First-principles data

ordered Mg0.5Zn0.5O in R-3m, -1% uniaxial strain along [0001] by GGA-PBEsol -> unit cell dimension a 3.014 Å, unit-cell edge length c 14.47 Å, ρ_calc 5.323 g/cc, average distance from each atom to its closest neighbor 2.108 Å, minimum first-shell coordination distance d_min of O 2.098 Å, maximum first-shell O–neighbour separation r_max 2.137 Å
Ni4PtCoFe2 in Pmmm by GGA-PBEsol -> unit cell dimension a 3.559 Å, b 3.594 Å, unit-cell edge length c 7.040 Å, ρ_calc 11.07 g/cc, average distance from each atom to its closest neighbor 2.466 Å
GeBiSbTe4 in R3m, +2% biaxial strain in the (0001) plane by rev-vdW-DF2 -> unit cell dimension a 4.401 Å, unit-cell edge length c 40.66 Å, ρ_calc 6.674 g/cc, average distance from each atom to its closest neighbor 3.031 Å, minimum first-shell coordination distance d_min of Sb 3.052 Å, maximum first-shell Sb–neighbour separation r_max 3.180 Å
delta-MoN in P63mc, +1.2% biaxial strain in the (0001) plane by GGA-PBE -> unit cell dimension a 5.822 Å, unit-cell edge length c 5.621 Å, ρ_calc 8.851 g/cc, average distance from each atom to its closest neighbor 2.154 Å, minimum first-shell coordination distance d_min of Mo 2.140 Å, maximum first-shell Mo–neighbour separation r_max 2.236 Å; vs experimental value: unstrained MoN (hexagonal): density 9.2 g/cm³ (298 K); unstrained MoN (hexagonal, N superlattice, P63mc): a = 5.725, c = 5.608 Å
TiPbCl3I3, atomically thin sheet by GGA-PBEsol -> unit cell dimension a 7.259 Å, average distance from each atom to its closest neighbor 2.575 Å, vertical height h between the lowest and highest atoms 2.988 Å, minimum first-shell coordination distance d_min of Cl 2.271 Å, maximum first-shell Cl–neighbour separation r_max 2.271 Å
10H-ZnS in P63mc, -3% uniaxial strain along [1-100] by GGA-PBEsol -> unit cell dimension a 3.714 Å, unit-cell edge length c 31.10 Å, ρ_calc 4.264 g/cc, average distance from each atom to its closest neighbor 2.302 Å, minimum first-shell coordination distance d_min of S 2.302 Å, maximum first-shell S–neighbour separation r_max 2.319 Å; vs experimental value: unstrained ZnS (phase not stated): density 4 g/cm³ (pigment); unstrained ZnS (wurtzite 10H, P63mc): a = 3.824, c = 31.2 Å
FeCu2O2F in P-3m1 by PBE+U -> unit cell dimension a 3.029 Å, unit-cell edge length c 16.41 Å
VAlSe4 in I-4, -1.2% biaxial strain in the (001) plane by GGA-PBEsol -> unit cell dimension a 5.388 Å, unit-cell edge length c 10.23 Å, ρ_calc 4.403 g/cc, average distance from each atom to its closest neighbor 2.301 Å, minimum first-shell coordination distance d_min of Se 2.280 Å, maximum first-shell Se–neighbour separation r_max 2.409 Å